First-principles data

transition-state theory on rev-vdW-DF2//r2SCAN+rVV10 gives the reaction C6H6N* + H2 → aniline + H* at a full inhibitor layer of aniline (bound by aniline → C6H6N* + ½ H2; 5.4 per nm²) on bare Cu(111) (1.48 nm² cell, gas at 10 Pa) (remark: r2SCAN+rVV10 missed its lab check on layers' densities and losses; a higher saddle may lie on the way; the loss may only thin the layer) a log10 of the net rate per site in s⁻¹ at 150 °C, ignoring competing reactions of -5.0, a log10 of the net rate per site in s⁻¹ at 250 °C, ignoring competing reactions of -3.6, a log10 of the net rate per site in s⁻¹ at 350 °C, ignoring competing reactions of -2.6 and a log10 of the net rate per site in s⁻¹ at 450 °C, ignoring competing reactions of -1.9.
scalar-relativistic r2SCAN gives an isolated pair of neutral Rb and Ag atoms (lowest electronic state found, classical scattering by the repulsive part of the potential, Ag striking Rb at rest, by laboratory energy) (remark: not checked against measurements) a −(1/N)(dE/dx)_n at E = 226 eV of 536 eV Å², a −(1/N)(dE/dx)_n at E = 679 eV of 1030 eV Å², a −(1/N)(dE/dx)_n at E = 2262 eV of 1950 eV Å² and a −(1/N)(dE/dx)_n at E = 6786 eV of 3050 eV Å².
PBEsol on HSE06 geometries predicts that Cr incorporated on the Si sublattice (CrSi) in β-silicon nitride (charge -2, spin 2, about Cs symmetry, nucleus: Si with 4 N at 1.66 to 1.75 Å, 3.11 Å from the atom with the most spin, mean of 2 alike) (remark: the isotropic part lacks core polarization) has an isotropic hyperfine interaction with the ²⁹Si nucleus of -11.1 MHz and an anisotropic ²⁹Si hyperfine constant b (A∥ = a + 2b) of -0.62 MHz.
r2SCAN+rVV10 predicts that single Bi adatom on free-standing pristine graphene (remark: this method missed its lab check) has an adsorption energy at the most stable site, relative to the isolated atom (positive = bound) of 0.18 eV, a transition-state energy for penetration relative to the free atom of 13.78 eV, an energy of the Bi atom at its global minimum site, bulk Bi as reference of 2.37 eV and a ΔE<sub>TS</sub> for passing through the sheet (ref. bulk Bi) of 16.32 eV.
RPBE on rescaled r2SCAN geometries gives an unsupported 1.82-nm-thick nanosheet with (110) faces, made of nickel monoaluminide [Pm-3m] (9-atomic-layer slab, ordered O adsorption on the top side at a coverage of 8.6 × 10¹⁴ atoms/cm², conduction along [1-10] at 300 K) (remark: not checked against measurements) a ballistic-limit G/W (chemical potential shift Δμ = -0.2 eV) of 12.7 G₀/nm, a ballistic-limit G/W (chemical potential shift Δμ = -0.1 eV) of 13.3 G₀/nm, a ballistic-limit G/W (chemical potential shift Δμ = +0.1 eV) of 13.8 G₀/nm and a ballistic-limit G/W (chemical potential shift Δμ = +0.2 eV) of 14.0 G₀/nm.
harmonic transition-state theory on RPBE//rev-vdW-DF2 gives the reaction AlH(Me-amd)* → Al(Me-amd)* + H* on Ir(111) (Me-amd: N,N'-dimethylacetamidinate) a log10 k<sub>b</sub> (s⁻¹ per site, unit coverages) at 300 °C of 12.9.
r2SCAN gives an O atom (bonded to 1 In and 3 Zn; 2.90 Å from the defect) at an O vacancy (charge +2; the missing O was bonded to 2 In and 2 Zn; nearest metals Zn at 2.3 Å, In at 2.4 Å, Zn at 2.5 Å, In at 2.6 Å and Zn at 3.0 Å) in non-crystalline In–Ga–Zn oxide with [In]:[Ga]:[Zn] = 5:1:6 (remark: such values missed their lab check; a learned potential made the glass) a ¹⁷O NMR quadrupolar coupling parameter C_Q of 1.73 MHz and an EFG asymmetry parameter η of 0.57.
HISS gives Pb incorporated on the Ga sublattice (PbGa) in gallium nitride (total magnetic moment 1 μB for q = 0 and 0 μB for q = -1) a configuration coordinate displacement ΔQ for the 0/-1 transition of 1.64 amu^½ Å and a maximum displacement of any atom between the q = 0 and q = -1 geometries of 0.24 Å.
r2SCAN-D4/SMD//B3LYP-D4 with 12 explicit outer waters gives Ru(HO<sub>2</sub>)<sub>2</sub>(H<sub>2</sub>O)<sub>4</sub>+ + HO<sub>2</sub>- = Ru(HO<sub>2</sub>)<sub>3</sub>(H<sub>2</sub>O)<sub>3</sub> + H<sub>2</sub>O (aqueous) (ligand, in any protonation state: peroxide) (remark: the same calculation in ωB97M-V/SMD missed its lab check; the method's mean absolute error on like measurements is 1.9 log units) a common logarithm of the equilibrium binding constant at 25 °C of 7.3.
HSE06//r2SCAN+rVV10 predicts that the removal of one surface atom as HfCl4(g) on restructured clean m-HfO<sub>2</sub>(001) after adsorption of 8.5 HCl molecules per nm² (1.05 nm² surface cell) (remark: not checked against measurements; a rebuilt layer, which a real surface needn't reach; an upper bound) has a removal energy at the easiest site found, with any ligands taken from the surface of 1.51 eV.
LC-ωPBE-D3(BJ)/SMD//B3LYP-D4 gives Ge-Ge bond oxidation by aqueous peracetic acid (Ge cluster model Ge(GeH<sub>3</sub>)<sub>3</sub>-GeH<sub>3</sub>) (concerted oxidation with 3 additional explicit waters, etchant concentration 1 mol L⁻¹) (remark: this method missed its lab check; the change with temperature is unreliable; B3LYP-D4 and ωB97M-V disagree, so the saddle may be misplaced; ωB97M-V's barriers for Ge and SiGe are far above those from measured etch rates) a log10 of the pseudo-first-order Eyring rate constant per bond in s⁻¹ at 80 °C and 1 mol/L etchant of -14.5.
rev-vdW-DF2 gives AlCl3 adsorbed on Al-terminated θ-CuAl2(001) precovered with 21.9 Cu per nm² (1.46 nm² cell) (remark: the surface itself rearranges; the layer rearranges into a lower form than its reference; an adsorbed state may be short-lived; the layer has a lower arrangement that the search missed; the layer is metastable) a shortest Al-Cu distance (adsorbate Al, surface Cu) of 2.47 Å, a shortest Cl-Cu distance (adsorbate Cl, surface Cu) of 2.36 Å and a longest intra-adsorbate Al-Cl bond length of 2.24 Å.
ωB97M-V//ωB97X-D3(BJ) gives the gas-phase dissociation GaCl2(NHtBu)⁻ → GaCl(NHtBu) + Cl⁻ (remark: not checked against measurements) an energy of dissociation at 0 K of 1.93 eV.
PBE0-D3(BJ) gives the gas-phase reaction PH2(NCO) → PH + HNCO (remark: not checked against measurements) a ΔrH(298 K) of 206.9 kJ mol⁻¹ and a reaction entropy ΔS<sub>r</sub> (298 K, 1 bar) of 139 J/(mol K).
PBE0-D3(BJ)//ωB97X-D3(BJ) gives the gas-phase dissociative ionization e⁻ + ZnEt2(SMe2) → ZnEt2 + Me2S⁺ + 2 e⁻ (remark: not checked against measurements) a thermochemical reaction threshold ΔE(0 K) of 8.75 eV.
ωB97M-V/SMD//B3LYP-D4 predicts that the second transition state in the aqueous cleavage of the Si-O bond of Si(OH)2-O in the ring Si(OH)2O(SiH2O)3 (a cluster model of SiO2) by acid hydrolysis with H3O⁺ (3 further explicit waters, etchant at 1 mol/L, associative path; at this point: H transfer) has a Wiberg bond order (WBO) of the silicon–oxygen bond to the leaving group of 0.44, an intrinsic atomic orbital partial charge on the central silicon atom of 1.88 e and an IAO partial charge of the leaving oxygen atom of -0.89 e.
r2SCAN gives the (50-51) twin boundary in WC-type MoP (remark: not checked against measurements; a lower structure may exist; may depend on the cell's size) a work of separation W<sub>sep</sub> to relaxed, clean crystal surfaces of 3.82 J/m².
rev-vdW-DF2 gives the reaction PF2* → PF* + F* on Si-terminated NiSi2(111) (remark: not checked against measurements) a Δ<sub>r</sub>E for separately adsorbed species of -0.97 eV.
HSE06 ΔSCF on r2SCAN+rVV10 geometries gives a C atom (in C7H7O; bonded to 3 C) of reacted benzaldehyde (turned into C7H7O (with H from the slab, on Si)) on H-terminated Si<sub>0.5</sub>Ge<sub>0.5</sub>(100)-(2×1) (one H per dimer atom) (adsorbed at a surface density of 0.82 × 10¹⁴ per cm²) (remark: not checked against measurements; one random arrangement of the alloy; other products may be lower) a core-level C 1s binding-energy shift (relative to C bonded to 3 C in gaseous benzaldehyde) of -1.41 eV.
a collision-limit estimate on PBE0-D3(BJ) with Lindemann falloff gives the gas-phase reaction Ir(CH2CHCH2)(CO)3 → Ir(CO)3 + CH2CHCH2 (remark: not checked against measurements) a log k upper limit (base 10, k in s⁻¹) at 300 °C and 100 Pa N<sub>2</sub> of -3.7.
HSE06 on r2SCAN geometries predicts that the full screw dislocation in gallium antimonide [F-43m] (Burgers vector 1/2⟨110⟩, line along ⟨110⟩, core structure: glide set, reconstructed with a double period, dipole array with cores 21 Å apart) (remark: not checked against measurements) has an E/L (core + elastic) of 0.650 eV/Å.
r2SCAN+rVV10 predicts that ZrCl4 adsorbed on bare Ta(110) (coverage 0.81 per nm², intact) (remark: partly dissociated, with a bond stretched by over 18%) has a surface distortion energy of 0.89 eV, a deformation energy of the adsorbate of 5.81 eV, an interaction energy between the distorted adsorbate and distorted surface of -10.70 eV, a change in nonlocal dispersion energy on adsorption of -0.85 eV, an adsorption-induced change in zero-point energy of 0.02 eV and a harmonic wavenumber of the highest-frequency adsorbate mode of 244 cm^-1.
r2SCAN gives an O atom (bonded to 2 In, 1 Ga and 1 Zn; 3.53 Å from the defect) at an O vacancy (charge +2; the missing O was bonded to 3 In and 1 Ga; nearest metals In at 2.4 Å, In at 2.6 Å, Ga at 2.7 Å, In at 3.0 Å and Zn at 3.6 Å) in amorphous InGaZnO4 of low density (4.75 g/cm³) (remark: such values missed their lab check; a learned potential made the glass; the structure isn't a minimum in HSE06; includes a lasting rearrangement of the glass) a ¹⁷O NMR quadrupolar coupling parameter C_Q of 1.71 MHz and an EFG asymmetry parameter η of 0.81.
r2SCAN ΔSCF on r2SCAN+rVV10 geometries gives a C atom (in C4H8O; bonded to 2 H and 2 C; one of 2 alike) of reacted butanal (turned into C5H11O (with CH3 from the slab, on Si)) on am-SiO<sub>2</sub> with a surface concentration of 4.1 Si-CH<sub>3</sub> moieties per nm² (adsorbed at a surface density of 0.69 × 10¹⁴ per cm²) (remark: its lab check passed, but had no case like this; one small patch, and a learned potential made the glass; other products may be lower) a binding energy E<sub>b</sub> of the carbon 1s level with respect to the vacuum level of the surface without adsorbates (calibrated to one measured line) of 289.40 eV.